Computed values

Within hybrid DFT (HSE06), TaRh3(10-10) (space group P63/mmc) (9.5 Å film) is found to have a work function Φ of 4.41 eV.